* orthorhombic BaTe<sub>6</sub>Zr (Amm2), neutral V<sub>Te</sub> defect (site 1 of 6), 32-atom supercell, referenced to the pure elements: LDA (remark: doubtful: it includes the strain energy of another functional's geometry) E<sub>f</sub> 0.3 eV
* monoclinic ordered Ge<sub>0.5</sub>Si<sub>2.5</sub>N<sub>4</sub> (Pm), neutral V<sub>Si</sub> defect (site 4 of 5), 28-atom supercell, referenced to the pure elements: WC (remark: doubtful: it includes the strain energy of another functional's geometry) E<sub>f</sub> 11.4 eV
* tetragonal AgAs<sub>2</sub>NiSr (I-4m2), neutral As<sub>Ag</sub> defect, in-plane strain: +2% biaxial, plane: (001), cell size: 25 atoms, μ<sub>i</sub> = μ<sub>i</sub>(pure element): PET-OMat-S (machine-learned potential) E<sub>f</sub> 0.8 eV
* monoclinic ordered Ta<sub>0.5</sub>Nb<sub>0.5</sub>P (Cm), neutral V<sub>Ta</sub> defect (site 1 of 3), 36-atom supercell, referenced to the pure elements: PET-OMAD-S (machine-learned potential) E<sub>f</sub> 3.6 eV
* CdHgTe2 (P3m1), neutral H interstitial, 36-atom cell, from the pure elements: PET-OMat-S (machine-learned potential) (remark: doubtful) E<sub>f</sub> 0.8 eV
* hexagonal BaPtSb (P-6m2), neutral Sb<sub>i</sub> defect, 24-atom supercell, referenced to the pure elements: optB88-vdW (remark: doubtful: it includes the strain energy of another functional's geometry) E<sub>f</sub> 2.0 eV
* NaFeN (Cmc21), neutral Fe vacancy, under -1% of biaxial strain in the (10-10) plane (on the ordered crystal's own axes), 24-atom cell, from the pure elements: PBE (remark: doubtful) E<sub>f</sub> 1.6 eV
* MgTi2P2O10 (P21/c), neutral P vacancy, 30-atom cell, from the pure elements: PBEsol E<sub>f</sub> 12.5 eV
* K3TaNb2O9 (P4mm), neutral O vacancy (site 3 of 6), 30-atom cell, from the pure elements: PBE E<sub>f</sub> 5.6 eV
* alpha-GaLiO<sub>2</sub> (R-3m), neutral Li<sub>Ga</sub> defect, 28-atom supercell, referenced to the pure elements: SevenNet-l3i5 (machine-learned potential) E<sub>f</sub> 3.6 eV
* trigonal ordered CdSe<sub>0.5</sub>Te<sub>0.5</sub> (P3m1), neutral Se<sub>Te</sub> defect, 36-atom supercell, referenced to the pure elements: PBE+D4 (remark: doubtful: it includes the strain energy of another functional's geometry) E<sub>f</sub> -0.3 eV
* tetragonal KLaO<sub>6</sub>Ti<sub>2</sub> (P4/mmm), neutral V<sub>La</sub> defect, 40-atom supercell, referenced to the pure elements: SevenNet-0 (machine-learned potential) E<sub>f</sub> 11.8 eV
* hexagonal AlMg<sub>7</sub> (P-6m2), neutral V<sub>Mg</sub> defect (site 3 of 3), 48-atom cell, Al-rich growth conditions: PET-OMat-S (machine-learned potential) E<sub>f</sub> 0.7 eV
* tetragonal CHf<sub>2</sub>N<sub>2</sub>Ti (I4/mmm), neutral V<sub>N</sub> defect, 30-atom supercell, referenced to the pure elements: SevenNet-l3i5 (machine-learned potential) E<sub>f</sub> 3.9 eV
* trigonal Mo<sub>3</sub>S<sub>4</sub>Te<sub>4</sub>W (P3m1), neutral W<sub>Mo</sub> defect (site 2 of 3), 36-atom supercell, referenced to the pure elements: PET-OMAD-S (machine-learned potential) (remark: doubtful: it includes the strain energy of another functional's geometry) E<sub>f</sub> 0.2 eV
* GeSb<sub>2</sub>Se<sub>2</sub>Te<sub>2</sub>, neutral V<sub>Te</sub> defect (3-fold site) in a sheet, 28-atom supercell, referenced to the pure elements: PBE E<sub>f</sub> 1.2 eV